Computed values

crystal  symmetry  system  theory  remark  work function φ [eV]
VTaCSe₂  -  2D sheet  SCAN  doubtful  4.92
RuIr₈  I4/mmm, No. 139  (110) facet, 22.9 Å film  HISS  -  5.84
Fe₂Pt₃  Fdd2, No. 43  (100) facet, 4.6 Å film  r²SCAN  -  5.26
YRh4Ge2  P42/mnm  (001) surface, 7.7 Å film  r²SCAN  -  4.40
RhCu₅  -  slab cut parallel to the (010) plane, about 7 Å thick, with Ni for the outermost Cu  HSE  doubtful  4.35
La₂Ni₂Ag  P4/mbm, No. 127  (101) facet, 11.8 Å film  r²SCAN  -  2.70
ZrSnSe₄  C2/m, No. 12  2D sheet, 2 layers  TM  -  5.97
Ag2Cu7  I4/mmm  (110) surface, 7.7 Å film  SOGGA  -  4.54
Hf₃VAl₂C₂  P3m1, No. 156  (112̄0) facet, 6.3 Å film  SG4  -  3.22
Ti3W4  R-3m  (0001) surface, 6.3 Å film  DFT-LDA  -  4.55
Li4CuNBr2  Immm  (100) surface, 9.1 Å film  r²SCAN  -  3.20
ScAu₅  P6̄2m, No. 189  (101̄0) facet, 4.3 Å film  r²SCAN  -  4.91
Ce₂O₂S  P3̄m1, No. 164  (112̄0) facet, 3.9 Å film  GGA-PBEsol  -  2.17
Ni₃AgSn₂Bi  Cm, No. 8  (010) facet, 10.4 Å film  HSE  -  4.46
TiRhCu  I4mm  (110) surface, 11.1 Å film  vdW-DF3-opt2  -  4.72
VPd2Cu  -  (110) film, about 8 Å thick  SG4  -  4.56